DFT results

* SbS$_2$ [C2/m, #12], started as C2: TASK calculated smallest direct gap 2.137 eV
* TiPt$_2$Se$_3$Te$_3$ [P3m1, #156]: optB88-vdW volume 25.0 Å³ per atom
* C$_6$H$_8$B$_2$Te$_4$ [P-1, #2]: HSE06+D3 longest distance from Te to its first shell of neighbours 1.666 Å
* Rb3NaAu2P2 [Pm]: r2SCAN+D3(BJ) (remark: doubtful: it includes the strain energy of another functional's geometry) formation energy -0.53 eV per atom
* IrAgCoCu [P3m1]: DFT (PBEsol) magnetic moment 0.55 μB per atom
* IrAgNi2Al4 [R-3m]: DFT (PBEsol) (remark: without LO-TO splitting) highest zone-center phonon 326 cm⁻¹
* Ag2ZnAsSeS3 [Cm], Cm order with 50% unlike pairs: r2SCAN meta-GGA volume 22.9 Å³ per atom
* Ni$_4$GaSn$_2$Sb [I4/mmm, #139]: SOGGA11 formation energy -0.07 eV per atom
* LaPtPdIn$_2$ [P4/nmm, #129], +1.5% shear strain between [110] and [001]: OFR2 (remark: doubtful) density of states within about 0.2 eV of the Fermi level 0.678 states/eV per atom
* YRu$_2$Zn$_3$ [P6/mmm, #191]: PET-OMAD-S (machine-learned potential) elastic constant C44 71.30 GPa, Poisson's ratio (Hill average) 0.330, longitudinal speed of sound in a polycrystal 4.957 km/s, transverse speed of sound in a polycrystal 2.497 km/s, elastic Debye temperature 330.6 K
* V$_5$Ru$_4$Ir [P4/mmm, #123]: PET-OMat-S (machine-learned potential) (remark: without LO-TO splitting) highest zone-center phonon 270 cm⁻¹
* Mn$_6$PtAl [Pm-3, #200]: v2-sregTM density of states within about 0.2 eV of the Fermi level 1.034 states/eV per atom, spin polarisation near the Fermi level -42.70 %, largest spin moment on one atom 3.446 μB
* Cs$_2$AuAs [Cmcm, #63]: DFT (PBEsol) formation energy -0.49 eV per atom
* Al$_5$BN$_5$P [Cm, #8]: r2SCAN meta-GGA (remark: doubtful: the result may have an error that comes from the set-up or the analysis) mean distance from the Al site to its first shell of neighbours 1.940 Å
* Fe$_3$PtPdNi$_7$ [Fmmm, #69], Fmmm order with 100% unlike pairs: DFT (PBEsol) calculated band gap 0.00 eV
* Sr$_2$RuFeO$_6$ [C2/m, #12], +0.5% uniaxial strain along [100]: r2SCAN meta-GGA largest spin moment on one atom 3.994 μB, energy relative to the unstrained cell 0.217 meV/atom, uniaxial stress, positive in tension 1.182 GPa